Computed values

InTi2RuO5 (Pmma), no spin by r²SCAN+U → volumetric mass density 5.54 g/cm³, DOS at E_F 0.201 per eV per atom
CuPdCl4 (P2_1/c) by r²SCAN+rVV10 (remark: the magnetic order is undecided) → maximum atomic magnetic moment μ_max 0.57 μB, spontaneous magnetization 0.09 T, ferromagnetic stabilization energy relative to the lowest competing magnetic order -0.1 meV per magnetic atom
Cu2NiWS5 (P1) by r²SCAN+rVV10 → volumetric mass density 5.50 g/cm³, ΔE vs. competing phases 105 meV atom⁻¹, cohesive energy (E_coh) 4.55 eV per atom, DOS at E_F 0.52 per eV per atom
MgTi2Te4 (Fd-3m) by r²SCAN+rVV10 → net spin moment 0.3 μB per atom
Ag2IrGa (I4/mmm) by r2SCAN → ΔH_f 0.0 eV per atom
Zr2Os3Zn (P6_3/mmc) by r2SCAN → volume per atom 17 Å^3/atom
Sn2MoO4 (P4/nmm) by r²SCAN+rVV10 → ΔH_f -1.5 eV per atom
Ba2Ge (P-62m) by r2SCAN → modulus of elasticity in shear 12 GPa, Young modulus 32 GPa